DFT results

1. Co2B (Cmcm): r²SCAN shear modulus 113 GPa, Young's modulus 294 GPa
2. CoLaGe$_{2}$ (No. 63): r²SCAN shear modulus 54 GPa, Young's modulus 136 GPa